Calculated properties

Calculations on cubic Ca-Cu-In compound CaCu₂In (space group Fm-3m) with DFT-PBEsol yield a second-order elastic constant C44 of 26.06 GPa, a ħω_p (directional average) of 6.415 eV, a direction-averaged resistivity scaling figure of merit (ρ_0λ) of 9.916 10⁻¹⁶ Ω m², a ν (Hill average) of 0.345, a longitudinal acoustic velocity (polycrystalline average) of 4.000 km s⁻¹ and a polycrystalline shear wave velocity of 1.945 km s⁻¹.
Calculations on trigonal Y₃Sc₂AlN₆ (yttrium scandium aluminum nitride) (space group P3m1) with PET-OMat-S (machine-learned potential) yield a second-order elastic constant C44 of 114.1 GPa, a ν (Hill average) of 0.242, a longitudinal acoustic velocity (polycrystalline average) of 7.874 km s⁻¹, a polycrystalline shear wave velocity of 4.592 km s⁻¹ and an elastic Debye temperature θ_D of 651.9 K.
Calculations on hexagonal Y₃AgZn₃Si₂ (yttrium silver zinc silicide) (space group P-62m) with PET-OMat-S (machine-learned potential) yield a second-order elastic constant C44 of 67.96 GPa, a ν (Hill average) of 0.246, a longitudinal acoustic velocity (polycrystalline average) of 5.027 km s⁻¹, a polycrystalline shear wave velocity of 2.919 km s⁻¹ and an elastic Debye temperature θ_D of 356.9 K.
Calculations on ZrCu2In (space group Fm-3m) (at 8 GPa) with DFT-PBEsol yield a second-order elastic constant C44 of 95.11 GPa, a ν (Hill average) of 0.325, a longitudinal acoustic velocity (polycrystalline average) of 5.312 km s⁻¹, a polycrystalline shear wave velocity of 2.707 km s⁻¹ and an elastic Debye temperature θ_D of 365.0 K.
With PET-OMat-S (machine-learned potential), we obtain for tetragonal Ba-Mg-Ag-Zn compound BaMg₂AgZn (space group I4mm) a second-order elastic constant C44 of 19.28 GPa and a ν (Hill average) of 0.340.
Calculations on rhombohedral ZrHfSiP (space group R3m) with PET-OMat-S (machine-learned potential) yield a second-order elastic constant C44 of 92.08 GPa, a ν (Hill average) of 0.283, a longitudinal acoustic velocity (polycrystalline average) of 5.368 km s⁻¹, a polycrystalline shear wave velocity of 2.953 km s⁻¹ and an elastic Debye temperature θ_D of 367.0 K.
Calculations on InGaAlN3 (space group P63mc) with PET-OMat-S (machine-learned potential) yield a second-order elastic constant C44 of 73.77 GPa, a ν (Hill average) of 0.263, an empirical Vickers hardness estimate of 13.02 GPa, a longitudinal acoustic velocity (polycrystalline average) of 6.976 km s⁻¹, a polycrystalline shear wave velocity of 3.958 km s⁻¹ and an elastic Debye temperature θ_D of 560.8 K.
Calculations on RuAl5 (space group P-62m) with MACE-MPA-0 (machine-learned potential) yield a second-order elastic constant C44 of 43.03 GPa, a ν (Hill average) of 0.309, a longitudinal acoustic velocity (polycrystalline average) of 6.822 km s⁻¹, a polycrystalline shear wave velocity of 3.588 km s⁻¹ and an elastic Debye temperature θ_D of 488.3 K.